Calculated properties

Calculations on the wet-etch step in which aqueous OH⁻ breaks the Si-Ge bond of the SiGe cluster model SiH(GeH$_3$)(SiH$_3$)-GeH$_3$ (extra explicit waters: 3, etchant: 1 M, mechanism: associative) with ωB97M-V/SMD//B3LYP-D4 (remark: this method missed its lab check; ωB97M-V's barriers for Ge and SiGe are far above those from measured etch rates) yield a maximum Gibbs energy rise from the reactants or any minimum to a later transition state at 25 °C of 51.9 kJ/mol, a per-bond log10 TST rate (rate in s⁻¹) for 1 M etchant at T = 25 °C of 3.7 and a log10 of the dilute-limit bimolecular TST rate constant per bond in M⁻¹ s⁻¹ at 25 °C of 3.7. With LC-ωPBE-D3(BJ)/SMD//B3LYP-D4, we obtain for the wet-etch step in which F⁻ breaks the Si-N bond of Si(NH$_2$)$_2$-NH in ring Si(NH$_2$)$_2$NH(SiH$_2$NH)$_3$, a cluster representing silicon nitride, in water (plus 3 explicit H2O, etchant conc. 1 M, proceeding associatively on a path other than the lowest found) (remark: this method missed its lab check; ωB97M-V's Si-N barriers are far below those from measured etch rates) a maximum Gibbs energy rise from the reactants or any minimum to a later transition state at 25 °C of 92.6 kJ/mol. With PBE0-D3(BJ)/SMD//B3LYP-D4, we obtain for the aqueous oxidation of the Ge-Ge bond of GeH3-GeH3 (a cluster model of germanium) by H2O2 with HCl (3 additional explicit water molecules, 1 M preassociated etchant, single-step oxidation) (remark: this method missed its lab check; ωB97M-V's barriers for Ge and SiGe are far above those from measured etch rates) a maximum Gibbs energy rise from the reactants or any minimum to a later transition state at 25 °C of 135.1 kJ/mol and a base-10 logarithm of the per-bond Eyring rate in s⁻¹ at 25 °C and a pre-associated etchant concentration of 1 mol L⁻¹ of -10.9. With PBE0-D3(BJ)/SMD//B3LYP-D4, we obtain for the aqueous cleavage of the Si-N bond of Si(NH2)(OH)2-N(SiH3)2 (a cluster model of silicon nitride) by H2F3⁻ (3 further explicit waters, etchant at 1 mol/L, an alternative to the lowest path found, associative path) (remark: this method missed its lab check; ωB97M-V's Si-N barriers are far below those from measured etch rates) a maximum Gibbs energy rise from the reactants or any minimum to a later transition state at 25 °C of 38.0 kJ/mol. With ωB97M-V/C-PCM//B3LYP-D4, we obtain for the OH⁻-induced splitting of the Si–Si linkage in SiHF$_2$-SiH$_3$ (a molecular model of silicon) in water with N(CH$_3$)$_4$⁺ present (associative alternative to the most favorable pathway found, 1 M etchant as a preformed complex, 3 added explicit waters) (remark: this method missed its lab check; rough, as a constrained structure stands in for a saddle) a maximum Gibbs energy rise from the reactants or any minimum to a later transition state at 25 °C of 52.8 kJ/mol. With ωB97M-V/SMD//B3LYP-D4, we obtain for HF attack on Si(OH)$_3$-CH$_2$SiH$_3$ (a cluster representing SiC or SiCO) in water leading to Si–C cleavage (3 further explicit waters, etchant at 1 mol/L, a second alternative to the lowest path found, direct path with no adduct) (remark: this method missed its lab check) a maximum Gibbs energy rise from the reactants or any minimum to a later transition state at 25 °C of 165.9 kJ/mol. Calculations on the reaction in water in which peracetic acid oxidizes the Si–Si bond of Si(OH)$_3$–SiH(SiH$_3$)$_2$ (a molecular model of silicon) (explicit solvation by 3 extra waters, 1 molar etchant, oxidation in more than one elementary step) with ωB97M-V/SMD//B3LYP-D4 (remark: this method missed its lab check) yield a maximum Gibbs energy rise from the reactants or any minimum to a later transition state at 25 °C of 68.3 kJ/mol, a per-bond log10 TST rate (rate in s⁻¹) for 1 M etchant at T = 25 °C of 0.8 and a log10 of the dilute-limit bimolecular TST rate constant per bond in M⁻¹ s⁻¹ at 25 °C of 0.8. With LC-ωPBE-D3(BJ)/SMD//B3LYP-D4, we obtain for the aqueous cleavage of the Ge-O bond of Ge(OH)3-OSiH3 (a cluster model of SiGe's oxide) by HF2⁻ (1 further explicit water, etchant at 1 mol/L, associative path) (remark: this method missed its lab check; with so few waters the barrier may be far off) a maximum Gibbs energy rise from the reactants or any minimum to a later transition state at 25 °C of 31.9 kJ/mol and a per-bond log10 TST rate (rate in s⁻¹) for 1 M etchant at T = 25 °C of 7.2. Calculations on NH$_4$⁺-assisted Si–O cleavage by aqueous HF$_2$⁻ in the Si(OSiH$_3$)(OH)F-OSiH$_3$ model of SiO$_2$ (associative alternative to the most favorable pathway found, 1 M etchant as a preformed complex, 3 added explicit waters) with r2SCAN-D4/SMD//B3LYP-D4 (remark: this method missed its lab check) yield a maximum Gibbs energy rise from the reactants or any minimum to a later transition state at 25 °C of 42.2 kJ/mol. Calculations on the aqueous cleavage of the Si-O bond of Si(OSiH3)2(O⁻)-OSiH3 (a cluster model of SiO2 in an alkali) by water (3 additional explicit water molecules, pure water, associative mechanism) with PBE0-D3(BJ)/SMD//B3LYP-D4 (remark: this method missed its lab check) yield a maximum Gibbs energy rise from the reactants or any minimum to a later transition state at 25 °C of 77.6 kJ/mol and a log10 of the per-bond transition state theory rate in s⁻¹ at 25 °C in pure H2O of -0.8. Calculations on the aqueous oxidation of the Ge-Ge bond of GeH2(GeH3)-GeH3 (a cluster model of germanium) by HO2⁻ (2 further explicit waters, etchant at 1 mol/L, one-step oxidation) with PBE0-D3(BJ)/SMD//B3LYP-D4 (remark: this method missed its lab check; ωB97M-V's barriers for Ge and SiGe are far above those from measured etch rates) yield a maximum Gibbs energy rise from the reactants or any minimum to a later transition state at 25 °C of 109.8 kJ/mol and a per-bond log10 TST rate (rate in s⁻¹) for 1 M etchant at T = 25 °C of -6.4. With ωB97M-V/C-PCM//B3LYP-D4, we obtain for the cleavage of the Y–O bond by HCl in water for the YF$_2$(H$_2$O)-OY(OH)$_2$(H$_2$O) cluster model of Y$_2$O$_3$ (+3 explicit H2O, 1 M etchant in already associated form, alternative to the lowest route found, entering ligand binds the metal first) (remark: this method missed its lab check; the metal has fewer neighbors than in many solids, so may react far more easily than its film; the metal may hold too few waters; ωB97M-V's barriers on metals are below measured ones; forms with a further bridge, which can be much lower, were left out) a maximum Gibbs energy rise from the reactants or any minimum to a later transition state at 25 °C of 92.8 kJ/mol. With ωB97M-V/C-PCM//B3LYP-D4, we obtain for the Si-Si bond rupture of Si(OH)F-Si under attack by HF$_2$⁻ (with NH$_4$⁺) in aqueous solution, on an edge of a ten-atom cage of silicon with H caps, as on a (100) face (cluster model) (associative route in 1 M pre-associated etchant with 3 extra explicit solvent waters) (remark: this method missed its lab check) a maximum Gibbs energy rise from the reactants or any minimum to a later transition state at 25 °C of 45.4 kJ/mol and a base-10 logarithm of the per-bond Eyring rate in s⁻¹ at 25 °C and a pre-associated etchant concentration of 1 mol L⁻¹ of 4.8. Calculations on the aqueous Si-O bond cleavage of Si(OH)$_2$F-OH by HF plus HCl (associative route in 1 M pre-associated etchant with 3 extra explicit solvent waters) with r2SCAN-D4/SMD//B3LYP-D4 (remark: this method missed its lab check) yield a maximum Gibbs energy rise from the reactants or any minimum to a later transition state at 25 °C of 40.6 kJ/mol and a base-10 logarithm of the per-bond Eyring rate in s⁻¹ at 25 °C and a pre-associated etchant concentration of 1 mol L⁻¹ of 5.7. With r2SCAN-D4/SMD//B3LYP-D4, we obtain for F⁻ attack on a SiH$_2$(GeH$_3$)-GeH$_3$ cluster representing SiGe with Si–Ge bond rupture in aqueous medium (extra explicit waters: 6, etchant: 1 M, mechanism: associative) (remark: this method missed its lab check; ωB97M-V's barriers for Ge and SiGe are far above those from measured etch rates) a maximum Gibbs energy rise from the reactants or any minimum to a later transition state at 25 °C of 76.5 kJ/mol and a per-bond log10 TST rate (rate in s⁻¹) for 1 M etchant at T = 25 °C of -0.6. Calculations on F⁻ attack on a Ge(SiH$_3$)$_3$-OH cluster representing SiGe with Ge–O bond rupture in aqueous medium (plus 3 explicit H2O, etchant conc. 1 M, proceeding associatively on a path other than the lowest found) with PBE0-D3(BJ)/SMD//B3LYP-D4 (remark: this method missed its lab check; rough, as a constrained structure stands in for a saddle) yield a maximum Gibbs energy rise from the reactants or any minimum to a later transition state at 25 °C of 83.5 kJ/mol. With PBE0-D3(BJ)/SMD//B3LYP-D4, we obtain for the aqueous cleavage of the Si-C bond of Si(OSiH3)2(OH)-CH3 (a cluster model of a low-k organosilicate) by F⁻ with NH4⁺ (3 further explicit waters, etchant at 1 mol/L, its parts already together, an alternative to the lowest path found, associative path) (remark: this method missed its lab check) a maximum Gibbs energy rise from the reactants or any minimum to a later transition state at 25 °C of 172.8 kJ/mol. Calculations on the cleavage of the Zr–O bond by HF in water for the Zr(OH)$_3$-OZr(OH)$_3$ cluster model of ZrO$_2$ (2 additional explicit H₂O, etchant at 1 mol L⁻¹, path starting with binding of the new group at the metal center) with LC-ωPBE-D3(BJ)/SMD//B3LYP-D4 (remark: this method missed its lab check; the metal has fewer neighbors than in many solids, so may react far more easily than its film; the metal may hold too few waters; ωB97M-V's barriers on metals are below measured ones; forms with a further bridge, which can be much lower, were left out) yield a maximum Gibbs energy rise from the reactants or any minimum to a later transition state at 25 °C of 50.0 kJ/mol and a per-bond log10 TST rate (rate in s⁻¹) for 1 M etchant at T = 25 °C of 4.0. With ωB97M-V/C-PCM//B3LYP-D4, we obtain for the aqueous cleavage of the Si-H bond of Si(OH)-H on an edge of a ten-atom cage cut from silicon and capped with H, as on a (100) face (a cluster model of silicon) by HF2⁻ with NH4⁺ (adduct-free direct pathway, 1 M etchant as a preformed complex, 3 added explicit waters) (remark: this method missed its lab check) a maximum Gibbs energy rise from the reactants or any minimum to a later transition state at 25 °C of 105.7 kJ/mol and a base-10 logarithm of the per-bond Eyring rate in s⁻¹ at 25 °C and a pre-associated etchant concentration of 1 mol L⁻¹ of -5.7. With PBE0-D3(BJ)/SMD//B3LYP-D4, we obtain for the HF$_2$⁻-induced splitting of the Si–Si linkage in SiH(SiH$_3$)(OH)-SiH$_3$ (a molecular model of silicon) in water with NH$_4$⁺ present (associative route in 1 M pre-associated etchant with 3 extra explicit solvent waters) (remark: this method missed its lab check) a maximum Gibbs energy rise from the reactants or any minimum to a later transition state at 25 °C of 82.8 kJ/mol and a base-10 logarithm of the per-bond Eyring rate in s⁻¹ at 25 °C and a pre-associated etchant concentration of 1 mol L⁻¹ of -1.7. With r2SCAN-D4/SMD//B3LYP-D4, we obtain for the aqueous oxidation of the Si-H bond of Si(NH2)3-H (a cluster model of hydrogen-rich nitride or polysilazane) by H2O2 (3 further explicit waters, etchant at 1 mol/L, an alternative to the lowest path found, multistep oxidation) (remark: this method missed its lab check; the vibrations don't confirm a saddle) a maximum Gibbs energy rise from the reactants or any minimum to a later transition state at 25 °C of 59.2 kJ/mol. Calculations on H$_2$SO$_5$-mediated oxidation of the SiGe model compound GeH(SiH$_3$)$_2$–H at the Ge–H bond in water (3 additional explicit water molecules, 1 M preassociated etchant, single-step oxidation) with LC-ωPBE-D3(BJ)/SMD//B3LYP-D4 (remark: this method missed its lab check; B3LYP-D4 and ωB97M-V disagree, so the saddle may be misplaced; ωB97M-V's barriers for Ge and SiGe are far above those from measured etch rates) yield a maximum Gibbs energy rise from the reactants or any minimum to a later transition state at 25 °C of 146.1 kJ/mol and a base-10 logarithm of the per-bond Eyring rate in s⁻¹ at 25 °C and a pre-associated etchant concentration of 1 mol L⁻¹ of -12.8. Calculations on the aqueous cleavage of the Si-C bond of Si(OH)-CH2 at a corner of the cage Si4(CH2)6, whose other corners bear H (a cluster model of SiC) by acid hydrolysis with H3O⁺ (with 3 extra water molecules treated explicitly, 1 mol L⁻¹ etchant, via a dissociative pathway) with r2SCAN-D4/SMD//B3LYP-D4 (remark: this method missed its lab check; probably too high, as the hydronium must stay beside the bond) yield a maximum Gibbs energy rise from the reactants or any minimum to a later transition state at 25 °C of 145.3 kJ/mol and a per-bond log10 TST rate (rate in s⁻¹) for 1 M etchant at T = 25 °C of -12.7. With PBE0-D3(BJ)/SMD//B3LYP-D4, we obtain for the cleavage of the Si–O bond by HF in water for the SiF$_3$-OSi(OH)$_3$ cluster model of SiO$_2$ (etchant 1 mol dm⁻³, 1 additional explicit solvent water, associative mechanism) (remark: this method missed its lab check; rough, as its top isn't a saddle) a maximum Gibbs energy rise from the reactants or any minimum to a later transition state at 25 °C of 40.6 kJ/mol and a per-bond log10 TST rate (rate in s⁻¹) for 1 M etchant at T = 25 °C of 5.7.